trigonal In2AlO2 in No. 164 by r2SCAN, for the best-conducting or the mean polarisation → energy of the first plasmon for the polarisation of highest conductivity or averaged over polarisations 6.59 eV
rhombohedral SrS2O6 in No. 148 by DFT-r2SCAN → magnetization M 0.00 Bohr magnetons per atom
orthorhombic TlOs2O2Br4 in No. 65 by r2SCAN+rVV10 → bulk modulus K 56 GPa
hexagonal LuScO3 in No. 185 by PBE0 → cell volume per atom 12.9 Å³/atom
cubic CaIn2O4 in No. 227, gap: HSE06, wavelength: 589, thickness: 500 by r2SCAN with independent particles and HSE06's gap, where absorption reaches 1 per μm (remark: 0.79 eV above the gap) → optical absorption edge taken at α = 1 μm⁻¹ 4.40 eV
monoclinic TlSb2I3 in No. 12 by DFT-HSE06 → computed E_g^dir 0.78 eV
SnS in P41212 by r2SCAN+rVV10 → theoretical density 4.96 g/cm3, signed distance to the hull of all other phases (positive above) 41 meV/atom, cohesive energy 3.75 eV/atom [measured: SnS (Pnma): cohesive energy 682 kJ/mol (heats of formation); SnS (herzenbergite, Pnma): density 5.197 g/cm³ (calculated from X-ray cell)]
tetragonal YAgTe2 in No. 113, temperature: 600, bands: hse06, carriers: holes, doping: 19 by strained cells' levels (r2SCAN, without spin-orbit coupling) → valence-band deformation potential 1.7 eV
tetragonal LiBTe2 in No. 122 by r2SCAN+rVV10 → ΔE_f -0.27 eV/atom
orthorhombic HfTi2GeN in No. 63 by DFT-r2SCAN → bulk modulus K 177 GPa
scrutinyite-type SnO2, temperature: 300 by Boltzmann equation in r2SCAN → Tr(κ_L)/3 (r2SCAN, T = 300 K) 28.0 W/m·K, lowest directional κ_L at room temperature (r2SCAN, phonon BTE) 25.18 W/m·K, κ_L anisotropy (max/min) at room temperature from the r²SCAN phonon BTE 1.24, mean fractional phonon linewidth at room temperature from r²SCAN Boltzmann transport calculations 0.70 %, coherence fraction κ_C/(κ_P + κ_C) at room temperature from r2SCAN BTE calculations 1.00 % [measured: SnO2 (P42/mnm): thermal conductivity 30.3 W/(m K) (ceramic, 311 K, 98% SnO2, bulk density 6.62 g/cm3)]
rhombohedral PbHfO3 in No. 161 by a fit to the RPA's screening (on r2SCAN's bands) → screening wave vector 1.39 Å⁻¹
Sc3B4O in P-6m2 by DFT-r2SCAN → theoretical density 3.88 g/cm3, signed distance to the hull of all other phases (positive above) 59 meV/atom, cohesive energy 6.41 eV/atom, total density of states (TDOS) at E_F 0.34 per eV per atom
Sr8Sb4SeS in I-4 by r2SCAN+rVV10 → magnetization M 0.00 Bohr magnetons per atom
rhombohedral Fe3Co2Ir3(01-12) surface in No. 166 by DFT-r2SCAN → E_surf 2.60 J/m2
rhombohedral ordered Cs0.75Rb1.25SHI in No. 160 by DFT-HSE06 → computed energy gap 4.60 eV